DFT results

harmonic transition-state theory on rev-vdW-DF2 gives the reaction CpH* → (Cp)* + H* on Si-terminated tetragonal MoSi2(112) (remark: this method missed its lab check on barriers; the surface itself rearranges) a log10 of the reverse rate constant in s⁻¹ at 300 °C, per site at unit coverages of 5.9.

harmonic transition-state theory on r²SCAN+rVV10//rev-vdW-DF2 gives SiClI₃(ads) → SiClI₂(ads) + I(ads) on Si-terminated TaSi₂(10-12) (remark: the same calculation in rev-vdW-DF2 missed its lab check on barriers; the surface itself rearranges) a log10 of the reverse rate constant in s⁻¹ at 300 °C, per site at unit coverages of -3.9.

harmonic transition-state theory on RPBE//rev-vdW-DF2 gives the dissociation of adsorbed IrH(PF₃)₄ into adsorbed Ir(PF₃)₄ and H on the Al/Ir-terminated IrAl(110) surface (remark: no saddle, as the path falls straight to the products; further bonds break past the saddle) a log10 of the reverse rate constant in s⁻¹ at 300 °C, per site at unit coverages of 7.8 and a reactive sticking coefficient at 300 °C (log10) of -15.3.

harmonic transition-state theory on optB88-vdW//rev-vdW-DF2 gives the reaction 2 NH* → NH2* + N* on Hf/N-terminated HfN(100) (remark: the same calculation in rev-vdW-DF2 missed its lab check on barriers; the program warned about an electronic state) a log10 of the reverse rate constant in s⁻¹ at 300 °C, per site at unit coverages of 10.5.

harmonic transition-state theory on RPBE//rev-vdW-DF2 predicts that the reaction step from IrCl₃* and BH₂* to IrCl₂* and BH₂Cl* on the Ir(111) facet (remark: a bond is so stretched that an adsorbate may be little more than its pieces; only an estimate, as no saddle converged; further bonds break past the saddle) has a log10 of the reverse rate constant in s⁻¹ at 300 °C, per site at unit coverages of 3.7.

harmonic transition-state theory on RPBE//rev-vdW-DF2 gives the formation of CH₃CH₂CH₂CH₂* and an adsorbed hydrogen atom from CH₃CH₂CH₂CH₃* on silicon-terminated C49-type TiSi₂(021) (Miller indices for a < c < b) a log10 of the reverse rate constant in s⁻¹ at 300 °C, per site at unit coverages of -4.1 and a reactive sticking coefficient at 300 °C (log10) of -22.2.

harmonic transition-state theory on optB88-vdW//rev-vdW-DF2 predicts that the reaction CH2OH* → CHOH* + H* on Si-terminated NbSi2(10-12) (remark: the same calculation in rev-vdW-DF2 missed its lab check on barriers; the surface itself rearranges) has a log10 of the reverse rate constant in s⁻¹ at 300 °C, per site at unit coverages of 6.0.

harmonic transition-state theory on rev-vdW-DF2 gives the splitting of Ru(C₂H₄)Cl₃* into RuCl₃* and C₂H₄* on the RuAl(100) surface with aluminum as the outermost layer (remark: this method missed its lab check on barriers; a bond is so stretched that an adsorbate may be little more than its pieces) a log10 of the reverse rate constant in s⁻¹ at 300 °C, per site at unit coverages of 8.1.

harmonic transition-state theory on RPBE//rev-vdW-DF2 predicts that NiAl(110), Al/Ni-terminated: cyclo[CH₂CH₂CH₂CHCH]* → cyclo[CH₂CH₂CHCHCH]* + H* has a log10 of the reverse rate constant in s⁻¹ at 300 °C, per site at unit coverages of 8.6 and a reactive sticking coefficient at 300 °C (log10) of -18.1.

harmonic transition-state theory on optB88-vdW//rev-vdW-DF2 gives MoI* dissociation to Mo* and I* on Mo(110) at a preadsorbed Si coverage of 14.3 nm⁻² (A = 1.12 nm²) (remark: the same calculation in rev-vdW-DF2 missed its lab check on clean surfaces' barriers; the surface itself rearranges; the layer rearranges into a higher form than its reference, and a lower one may exist) a log10 of the reverse rate constant in s⁻¹ at 300 °C, per site at unit coverages of 13.1.

harmonic transition-state theory on rev-vdW-DF2 predicts that the reaction NH3* + Cl* → NH2* + HCl* on Mo/N-terminated β-Mo2N(001) (remark: this method missed its lab check on barriers) has a log10 of the reverse rate constant in s⁻¹ at 300 °C, per site at unit coverages of 11.9.

harmonic transition-state theory on RPBE//rev-vdW-DF2 predicts that CHOH* → COH* + H* on Ru(10-11) has a log10 of the reverse rate constant in s⁻¹ at 300 °C, per site at unit coverages of 1.9.

harmonic transition-state theory on r²SCAN+rVV10//rev-vdW-DF2 gives the elementary step TiCl* + H* → Ti* + HCl* on Al₃Ti(110) with Al termination (remark: the same calculation in rev-vdW-DF2 missed its lab check on barriers) a log10 of the reverse rate constant in s⁻¹ at 300 °C, per site at unit coverages of 11.9.

harmonic transition-state theory on RPBE//rev-vdW-DF2 gives the reaction Al(CH3CH(CH2)CH3)3* → Al(CH3CH(CH2)CH3)2* + CH3CH(CH2)CH3* on Al-terminated Al3Ta(110) a log10 of the reverse rate constant in s⁻¹ at 300 °C, per site at unit coverages of 7.3 and a reactive sticking coefficient at 300 °C (log10) of -11.7.

harmonic transition-state theory on RPBE//rev-vdW-DF2 predicts that the reaction Ti(NH3)Cl4* → TiCl4* + NH3* on N/Ti-terminated TiN(100) (remark: a lower minimum than the products' lies just after the saddle; only an estimate, as no saddle converged) has a log10 of the reverse rate constant in s⁻¹ at 300 °C, per site at unit coverages of 11.2.

harmonic transition-state theory on r²SCAN+rVV10//rev-vdW-DF2 predicts that the reaction Hf(N(CH3)2)* + H* → Hf* + HN(CH3)2* on Si-terminated HfSi(210) (axes b < c < a) (remark: the same calculation in rev-vdW-DF2 missed its lab check on barriers; only an estimate, as no saddle converged) has a log10 of the reverse rate constant in s⁻¹ at 300 °C, per site at unit coverages of 7.6.

harmonic transition-state theory on RPBE//rev-vdW-DF2 gives the reaction RhCp(CO)2* + O* → RhCp(CO)* + CO2* on Rh(211) (remark: the saddle is only one stage's, and another may be higher; the barrier may be far too high, as the path may not begin at the reactant's lowest pose; DFT didn't follow the whole path) a log10 of the reverse rate constant in s⁻¹ at 300 °C, per site at unit coverages of 2.5.

harmonic transition-state theory on RPBE//rev-vdW-DF2 gives the reaction Al(CH3)2ClI* + Cu* → Al(CH3)ClI* + Cu(CH3)* on Al-terminated θ-CuAl2(001) (remark: the path may rise further; a lower minimum than the products' lies just after the saddle; only an estimate, as no saddle converged) a log10 of the reverse rate constant in s⁻¹ at 300 °C, per site at unit coverages of 5.2.

harmonic transition-state theory on r²SCAN+rVV10//rev-vdW-DF2 predicts that the reaction NH* + O* → OH* + N* on Si-terminated MnP-type RhSi(011) (axes b < a < c) (remark: the same calculation in rev-vdW-DF2 missed its lab check on barriers) has a log10 of the reverse rate constant in s⁻¹ at 300 °C, per site at unit coverages of 8.1.

harmonic transition-state theory on r²SCAN+rVV10//rev-vdW-DF2 gives the surface reaction AlI₂* + CoCl₂* ⟶ AlClI₂* + CoCl* on the Al/Co-terminated CoAl(110) slab (remark: the same calculation in rev-vdW-DF2 missed its lab check on barriers; an adsorbate has partly split; the energy of spin polarization is rev-vdW-DF2's; the program warned about an electronic state; close to its periodic image, so may depend on the cell's size; may be too high, as its change with spin is borrowed; only an estimate, as no saddle converged; the slab's lower magnetic state isn't used; further bonds break past the saddle) a log10 of the reverse rate constant in s⁻¹ at 300 °C, per site at unit coverages of 7.3.

harmonic transition-state theory on optB88-vdW//rev-vdW-DF2 gives the reaction Ti(N(CH3)2)2Cl2* + Al(N(CH3)2)2* → Al(N(CH3)2)2Cl* + Ti(N(CH3)2)2Cl* on Al-terminated γ-TiAl(110) (remark: the same calculation in rev-vdW-DF2 missed its lab check on barriers; close to its periodic image, so may depend on the cell's size) a log10 of the reverse rate constant in s⁻¹ at 300 °C, per site at unit coverages of 7.0.

harmonic transition-state theory on RPBE//rev-vdW-DF2 gives the splitting of CCHCHCHC* into CHCHC* and CHC* on the NiSi₂(111) surface with silicon as the outermost layer (remark: the surface itself rearranges; a lower minimum than the products' lies just after the saddle) a log10 of the reverse rate constant in s⁻¹ at 300 °C, per site at unit coverages of 3.7.

harmonic transition-state theory on rev-vdW-DF2 predicts that the carbon-depositing step CH₂C* → CH₂* + C* on mixed cobalt/silicon-terminated CoSi(100) (remark: this method missed its lab check on barriers; the surface itself rearranges) has a log10 of the reverse rate constant in s⁻¹ at 300 °C, per site at unit coverages of 5.2.

harmonic transition-state theory on rev-vdW-DF2 predicts that HBr* → Br* + H* on Al/Sc-terminated Al₃Sc(111) (remark: this method missed its lab check on barriers; the saddle is mainly another motion than the bond's breaking) has a log10 of the reverse rate constant in s⁻¹ at 300 °C, per site at unit coverages of -2.6 and a reactive sticking coefficient at 300 °C (log10) of 0.0.

harmonic transition-state theory on RPBE//rev-vdW-DF2 predicts that the dissociation of adsorbed SiF₂I₂ into adsorbed SiF₂I and I on the Ni/Si-terminated NiSi(111) surface has a log10 of the reverse rate constant in s⁻¹ at 300 °C, per site at unit coverages of -3.0 and a reactive sticking coefficient at 300 °C (log10) of -9.6.

harmonic transition-state theory on rev-vdW-DF2 predicts that the reaction Ir(CH3C(O)CHC(CH2)O)(CO)2* → Ir(CO)2* + CH3C(O)CHC(CH2)O* on Si-terminated IrSi(011) (axes b < a < c) (remark: this method missed its lab check on barriers) has a log10 of the reverse rate constant in s⁻¹ at 300 °C, per site at unit coverages of -2.3.

harmonic transition-state theory on optB88-vdW//rev-vdW-DF2 predicts that detachment of acac from SiH₃ in SiH₃OC(CH₃)(CHC(CH₃)(O))* on Cu(111), with both fragments remaining adsorbed (acac: acetylacetonate) (remark: the same calculation in rev-vdW-DF2 missed its lab check on barriers; it probably has a faster way to split) has a log10 of the reverse rate constant in s⁻¹ at 300 °C, per site at unit coverages of 7.2 and a reactive sticking coefficient at 300 °C (log10) of -3.2.

harmonic transition-state theory on RPBE//rev-vdW-DF2 predicts that the fragmentation of adsorbed W(CO)₆ into W(CO)₅ and CO adspecies on Si-terminated t-WSi₂(112) (remark: the barrier may be far too high, as the path may not begin at the reactant's lowest pose) has a log10 of the reverse rate constant in s⁻¹ at 300 °C, per site at unit coverages of 7.1 and a reactive sticking coefficient at 300 °C (log10) of -18.5.

harmonic transition-state theory on r²SCAN+rVV10//rev-vdW-DF2 predicts that the surface step NH₃* + O* → NH₂* + OH* on the (111) face of nickel (remark: the same calculation in rev-vdW-DF2 missed its lab check on barriers) has a log10 of the reverse rate constant in s⁻¹ at 300 °C, per site at unit coverages of 6.9.

harmonic transition-state theory on RPBE//rev-vdW-DF2 predicts that the reaction HiPr-amd* → iPr-amd* + H* on Co/Si-terminated CoSi2(110) (HiPr-amd: N,N'-diisopropylacetamidine, iPr-amd: N,N'-diisopropylacetamidinate) has a log10 of the reverse rate constant in s⁻¹ at 300 °C, per site at unit coverages of 5.6 and a reactive sticking coefficient at 300 °C (log10) of -14.2.